a-Si2N2O with 1.7 NH2/nm², 3.4 OH/nm² and 3.4 NH/nm², Cl atom (bonded to Hf; one of 4 alike) of intact adsorbed HfCl4, surface coverage 0.85 nm⁻² by r2SCAN+rVV10 (remark: one small patch, and a learned potential made the glass; the surface is metastable, as it has a lower form) -> bond length Cl-Hf 2.34 Å, height above the adsorbate-free surface's top heavy atom 2.6 Å